Within rev-vdW-DF2, H* on chd-precovered Ru(10$\bar{1}$5) (1.2 chd nm⁻²) (1.69 nm² cell, chd: 1,3-cyclohexadiene) is found to have a shortest bond from adsorbate H to surface Ru of 1.89 Å. Within rev-vdW-DF2, atomic H adsorbed on Al-terminated RuAl(100) precovered with 1.9 dmbd per nm² (1.61 nm² cell, dmbd: 2,3-dimethylbutadiene) is found to have a shortest bond from adsorbate H to surface Ru of 1.63 Å.